Computed values

crystal & theory & result \\
\hline
As-for-Ge substitution at plane 5, site 3 (3 Ge + 1 Si coordination) in a-Ti$_{0.50}$(Si,Ge)0.50-on-Si$_{0.5}$Ge$_{0.5}$ contact sample 9 & a tunnelling model on r2SCAN (VASP, relaxed) & log10 of the contact resistivity in Ω cm² -9.55 \\
O2 on a monolayer of W on Re(0001) at -4.5% strain, with oxygen at 3/4 ML & PET-MAD (a learned potential) & O2 dissociation barrier 0.00 eV; O2 dissociative adsorption energy -8.76 eV \\
monolayer Pd/Ru(0001) surface with oxygen adsorbed from 300 L of O$_{2}$ at 600 K & PET-MAD (a learned potential) & adsorption energy of the last O atoms -1.09 eV; mean O adsorption energy -1.58 eV \\
a Σ5(210) grain boundary in Cu with S in hole 1 & LDA (CP2K, on a learned potential's structure) & specific resistance 0.7495 fΩ m² \\